Calculated properties

formula; space group; system; theory; remark; density of states within about 0.4 eV of the Fermi energy [states/eV per atom]
Pt3In2; P63/mmc; Pd substituting for Pt, 1 in 24; DFT-r2SCAN; doubtful; 0.207
TiCr2; Fd-3m; Ag substituting for Ti, 25% Ag; rMS-RPBEl; -; 0.994